Simulation summary

Q: What does r2SCAN give for crystalline Mo3Cr on amorphous HfO2 (remark: a learned potential made the glass)?
A: The work function of the metal surface exposed by separating the interface is 4.635 eV and the W_sep (unrelaxed) is 2.458 J/m².

Task: estimate the r2SCAN result for crystalline Ir3Zn on amorphous HfO2 with 2 O/nm² between them (remark: a learned potential made the glass).
Answer: work function of the metal surface exposed by separating the interface 5.677 eV and W_sep (unrelaxed) 1.741 J/m²

Task: estimate the r2SCAN result for Al2O3 covered by largely disordered Hf3Pt, with 7 O/nm² at the interface (remark: a learned potential made the glass).
Answer: work function of the metal surface exposed by separating the interface 3.725 eV

Q: What does r2SCAN give for HfO2 covered by AlV (remark: a learned potential made the glass)?
A: The work function of the metal surface exposed by separating the interface is 4.094 eV and the W_sep (unrelaxed) is 2.010 J/m².

Task: estimate the r2SCAN result for ZrO2 covered by Ti3Hf (remark: a learned potential made the glass).
Answer: work function of the metal surface exposed by separating the interface 3.588 eV and W_sep (unrelaxed) 4.571 J/m²

Q: What does r2SCAN give for ZrO2 covered by crystalline Pt3Ir, with 2 O/nm² at the interface (remark: a learned potential made the glass)?
A: The work function of the metal surface exposed by separating the interface is 6.164 eV and the W_sep (unrelaxed) is 2.033 J/m².

Task: estimate the r2SCAN result for Al2O3 covered by crystalline NbYC2, with 4.5 O/nm² at the interface (remark: a learned potential made the glass).
Answer: work function of the metal surface exposed by separating the interface 4.102 eV

Task: estimate the r2SCAN result for Al2O3 covered by largely disordered LuNb, with 4.5 O/nm² at the interface (remark: a learned potential made the glass).
Answer: work function of the metal surface exposed by separating the interface 3.240 eV

Task: estimate the r2SCAN result for HfSiO4 covered by CoV (remark: a learned potential made the glass).
Answer: work function of the metal surface exposed by separating the interface 3.877 eV and W_sep (unrelaxed) 1.633 J/m²

Task: estimate the r2SCAN result for HfO2 covered by crystalline PtRe, with 7 O/nm² at the interface (remark: a learned potential made the glass).
Answer: work function of the metal surface exposed by separating the interface 6.417 eV and W_sep (unrelaxed) 2.177 J/m²

Task: estimate the r2SCAN result for HfO2 covered by Co3Cr (remark: a learned potential made the glass).
Answer: work function of the metal surface exposed by separating the interface 4.245 eV and W_sep (unrelaxed) 2.230 J/m²

Task: estimate the r2SCAN result for Al2O3 covered by Pb3In (remark: a learned potential made the glass).
Answer: work function of the metal surface exposed by separating the interface 3.842 eV and W_sep (unrelaxed) 0.310 J/m²

Task: estimate the r2SCAN result for ZrO2 covered by Ta (remark: a learned potential made the glass).
Answer: work function of the metal surface exposed by separating the interface 4.007 eV and W_sep (unrelaxed) 4.045 J/m²

Task: estimate the r2SCAN result for ZrO2 covered by crystalline NiRe, with 2 O/nm² at the interface (remark: a learned potential made the glass).
Answer: work function of the metal surface exposed by separating the interface 5.318 eV and W_sep (unrelaxed) 2.311 J/m²

Task: estimate the r2SCAN result for HfSiO4 covered by crystalline WN, with 4.5 O/nm² at the interface (remark: a learned potential made the glass).
Answer: work function of the metal surface exposed by separating the interface 5.540 eV

Q: What does r2SCAN give for Al2O3 covered by AgNi (remark: a learned potential made the glass)?
A: The work function of the metal surface exposed by separating the interface is 4.182 eV and the W_sep (unrelaxed) is 0.601 J/m².

Q: What does r2SCAN give for Al2O3 covered by Pt3Sb (remark: a learned potential made the glass)?
A: The work function of the metal surface exposed by separating the interface is 4.702 eV and the W_sep (unrelaxed) is 0.347 J/m².

Q: What does r2SCAN give for HfO2 covered by HfNi (remark: a learned potential made the glass)?
A: The work function of the metal surface exposed by separating the interface is 3.602 eV and the W_sep (unrelaxed) is 3.489 J/m².

Task: estimate the r2SCAN result for ZrO2 covered by crystalline HfAlN2, with 7 O/nm² at the interface (remark: a learned potential made the glass).
Answer: work function of the metal surface exposed by separating the interface 5.962 eV

Q: What does r2SCAN give for HfO2 covered by crystalline Hf3WC4, with 4.5 O/nm² at the interface (remark: a learned potential made the glass)?
A: The work function of the metal surface exposed by separating the interface is 4.976 eV.

Q: What does r2SCAN give for Al2O3 covered by Zr3Al (remark: a learned potential made the glass)?
A: The work function of the metal surface exposed by separating the interface is 3.392 eV and the W_sep (unrelaxed) is 2.849 J/m².

Task: estimate the r2SCAN result for HfO2 covered by Pd (remark: a learned potential made the glass).
Answer: work function of the metal surface exposed by separating the interface 4.924 eV and W_sep (unrelaxed) 1.272 J/m²

Task: estimate the r2SCAN result for ZrO2 covered by crystalline TaAlC2, with 2 O/nm² at the interface (remark: a learned potential made the glass).
Answer: work function of the metal surface exposed by separating the interface 4.913 eV and W_sep (unrelaxed) 3.621 J/m²

Q: What does r2SCAN give for HfO2 covered by TaZr (remark: a learned potential made the glass)?
A: The work function of the metal surface exposed by separating the interface is 3.524 eV and the W_sep (unrelaxed) is 3.414 J/m².

Q: What does r2SCAN give for ZrO2 covered by crystalline NbZrN2, with 7 O/nm² at the interface (remark: a learned potential made the glass)?
A: The work function of the metal surface exposed by separating the interface is 5.417 eV.

Task: estimate the r2SCAN result for HfO2 covered by Mo3Ga (remark: a learned potential made the glass).
Answer: work function of the metal surface exposed by separating the interface 4.135 eV and W_sep (unrelaxed) 1.693 J/m²

Task: estimate the r2SCAN result for ZrO2 covered by crystalline W3MoC4, with 2 O/nm² at the interface (remark: a learned potential made the glass).
Answer: work function of the metal surface exposed by separating the interface 5.286 eV and W_sep (unrelaxed) 2.943 J/m²

Q: What does r2SCAN give for HfO2 covered by crystalline Sc3Hf, with 7 O/nm² at the interface (remark: a learned potential made the glass)?
A: The work function of the metal surface exposed by separating the interface is 3.225 eV and the W_sep (unrelaxed) is 3.173 J/m².

Task: estimate the r2SCAN result for crystalline TiC on amorphous HfSiO4 with 7 O/nm² between them (remark: a learned potential made the glass).
Answer: work function of the metal surface exposed by separating the interface 4.864 eV

Q: What does r2SCAN give for ZrO2 covered by crystalline Mo3WC4, with 7 O/nm² at the interface (remark: a learned potential made the glass)?
A: The work function of the metal surface exposed by separating the interface is 5.914 eV.

Task: estimate the r2SCAN result for crystalline ReTa on amorphous ZrO2 (remark: a learned potential made the glass).
Answer: work function of the metal surface exposed by separating the interface 4.653 eV and W_sep (unrelaxed) 3.932 J/m²

Q: What does r2SCAN give for ZrO2 covered by AuNi (remark: a learned potential made the glass)?
A: The work function of the metal surface exposed by separating the interface is 4.813 eV and the W_sep (unrelaxed) is 1.241 J/m².